Computed values

| formula | space group | case | theory | remark | result |
|---|---|---|---|---|---|
| hcp Co | P63/mmc | Sn substituting for Co, 1 in 36 | PBEsol | doubtful | cell spin magnetic moment 53.99 μ_B |
| Zn$_{2}$Hg$_{2}$Se$_{3}$Te | #160 | neutral Zn vacancy (V$_\text{Zn}$) (site 2 of 2), simulation box of 32 atoms | r²SCAN+D4 | doubtful | cell spin magnetic moment 0.222 μ_B; maximum site-projected spin moment 0.063 μ_B |
| cadmium monoxide | #223 | neutral Cd vacancy (V$_\text{Cd}$), simulation box of 24 atoms | r2SCAN | - | cell spin magnetic moment 2 μ_B; maximum site-projected spin moment 0.285 μ_B |
| Zr$_{2}$CuNaF$_{11}$ | #2 | neutral F vacancy (V$_\text{F}$) (site 5 of 6), simulation box of 30 atoms | r2SCAN | doubtful | cell spin magnetic moment 0.003 μ_B; maximum site-projected spin moment 0.449 μ_B |
| wolframite-type InVO4 | P2/c | Sc substituting for V, 1 in 4 | rev-vdW-DF2+U | - | cell spin magnetic moment 0.000 μ_B; maximum site-projected spin moment 0.000 μ_B |
| rhombohedral graphite (carbon) | - | substitutional Li (Li$_\text{C}$), 1-in-64 replacement | r2SCAN | doubtful: the cell's symmetry or starting geometry may have kept it from a lower structure | cell spin magnetic moment 3 μ_B; maximum site-projected spin moment 0.379 μ_B |
| chalcopyrite copper aluminum selenide | - | Ir-for-Al substitution (Ir$_\text{Al}$), 1-in-10 replacement | mTASK | - | cell spin magnetic moment 2 μ_B; maximum site-projected spin moment 1.355 μ_B |
| caesium diuranate | #12 | Ba-for-Cs substitution (Ba$_\text{Cs}$), Ba doping level: 25% | MS0 | - | cell spin magnetic moment 1 μ_B; maximum site-projected spin moment 0.353 μ_B |
| Mo$_{3}$RbS$_{3}$ | #176 | Mn-for-Mo substitution (Mn$_\text{Mo}$), Mn doping level: 16.7% | SCAN+rVV10 | doubtful: the moment doesn't fit the electron count, so bands are partly filled on this k-mesh | cell spin magnetic moment 1.334 μ_B; maximum site-projected spin moment 2.537 μ_B |
| B3 beryllium selenide | - | Bi-for-Be substitution (Bi$_\text{Be}$), 1-in-27 replacement | HSE06 | doubtful | cell spin magnetic moment 0.250 μ_B; maximum site-projected spin moment 0.057 μ_B |
| Ba3Ga3Si2TaO14 | P321 | Zn substituting for Ga, 1 in 6 | PBEsol | - | cell spin magnetic moment 1 μ_B; maximum site-projected spin moment 0.162 μ_B |
| NbLaBa$_{2}$O$_{6}$ | #12 | In-for-Nb substitution (In$_\text{Nb}$), 1-in-4 replacement | optB88-vdW | doubtful: the moment doesn't fit the electron count, so bands are partly filled on this k-mesh | cell spin magnetic moment 1.852 μ_B; maximum site-projected spin moment 0.179 μ_B |
| Cu$_{2}$MgBa | #194 | Mn-for-Cu substitution (Mn$_\text{Cu}$), 1-in-16 replacement | r2SCAN | doubtful | cell spin magnetic moment 3.547 μ_B |
| AlBr4 | P-1 | neutral H interstitial, 30-atom cell | PBEsol | - | cell spin magnetic moment 1 μ_B; maximum site-projected spin moment 0.895 μ_B |
| paraelectric barium aluminum oxide | - | Pb-for-Al substitution (Pb$_\text{Al}$), Pb doping level: 25% | LDA | doubtful: the moment doesn't fit the electron count, so bands are partly filled on this k-mesh | cell spin magnetic moment 0.599 μ_B; maximum site-projected spin moment 0.124 μ_B |
| TiS$_{2}$I$_{2}$ | - | Sb-for-S substitution (Sb$_\text{S}$) (site 1 of 2) in a sheet, 1-in-12 replacement | r²SCAN+D3(BJ) | - | cell spin magnetic moment 1 μ_B; maximum site-projected spin moment 0.236 μ_B |